DFT results

isolated Te⁰–Hf⁰ atom pair, lowest electronic state found, head-on collision, by centre-of-mass energy
functional: scalar-relativistic PBE0
remark: not checked against measurements
classical turning point at 300 eV: 0.991 angstrom
classical turning point at 1000 eV: 0.740 angstrom
classical turning point at 3000 eV: 0.546 angstrom

isolated As⁰–W⁰ atom pair, lowest electronic state found, head-on collision, by centre-of-mass energy
functional: scalar-relativistic LDA
remark: not checked against measurements; lacks spin-orbit coupling, which matters here
classical turning point at 1 eV: 1.729 angstrom
classical turning point at 3 eV: 1.681 angstrom
classical turning point at 10 eV: 1.564 angstrom
classical turning point at 30 eV: 1.385 angstrom
classical turning point at 100 eV: 1.130 angstrom

isolated Co⁰–Ag⁰ atom pair, lowest electronic state found, head-on collision, by centre-of-mass energy
functional: scalar-relativistic r²SCAN
remark: not checked against measurements; r2SCAN's free Co atom has a configuration that isn't the lowest in CCSD(T)
classical turning point at 1 eV: 1.852 angstrom
classical turning point at 3 eV: 1.747 angstrom
classical turning point at 10 eV: 1.558 angstrom
classical turning point at 30 eV: 1.329 angstrom
classical turning point at 100 eV: 1.061 angstrom

an isolated pair of neutral Zn and Sn atoms, lowest electronic state found, head-on collision, by centre-of-mass energy
functional: scalar-relativistic Hartree-Fock
remark: not checked against measurements
classical turning point at 1 eV: 2.184 angstrom
classical turning point at 3 eV: 1.962 angstrom
classical turning point at 10 eV: 1.669 angstrom
classical turning point at 30 eV: 1.394 angstrom
classical turning point at 100 eV: 1.116 angstrom
classical turning point at 300 eV: 0.882 angstrom

isolated Ge⁰–Ba⁰ atom pair, lowest electronic state found, head-on collision, by centre-of-mass energy
functional: scalar-relativistic r²SCAN
remark: not checked against measurements
classical turning point at 1000 eV: 0.667 angstrom
classical turning point at 3000 eV: 0.4714 angstrom

isolated Fe⁰–Cs⁰ atom pair, lowest electronic state found, head-on collision, by centre-of-mass energy
functional: scalar-relativistic CCSD(T)
remark: not checked against measurements; less sure, as one determinant describes the pair poorly
classical turning point at 3 eV: 1.966 angstrom
classical turning point at 10 eV: 1.652 angstrom

an isolated pair of neutral Br and Y atoms, lowest electronic state found, head-on collision, by centre-of-mass energy
functional: scalar-relativistic r²SCAN
remark: not checked against measurements
classical turning point at 1000 eV: 0.626 angstrom
classical turning point at 3000 eV: 0.4456 angstrom

isolated Co⁰–Ba⁰ atom pair, lowest electronic state found, head-on collision, by centre-of-mass energy
functional: scalar-relativistic r²SCAN
remark: not checked against measurements
classical turning point at 300 eV: 0.858 angstrom
classical turning point at 1000 eV: 0.629 angstrom
classical turning point at 3000 eV: 0.4521 angstrom